With r2SCAN, we obtain for an isolated Ag solute atom in SnCu3 in P63/mmc a ΔH_sol(Ag on Cu site) of 0.40 eV, an E_sol(Ag_Cu) at the solubility limit of 0.40 eV, a ΔV per Ag-for-Cu substitution of 6.5 Å³ and an Eb(Ag_Cu–vacancy) of 0.12 eV.